First-principles data

PET-OMat-S (machine-learned potential) gives orthorhombic BaMgSnAs₂ (Cmc2₁) a bulk modulus of 29 GPa.
PET-OMat-S (machine-learned potential) predicts that monoclinic Sr₈Te₃SeH₈ (C2/m) has a bulk modulus of 35 GPa.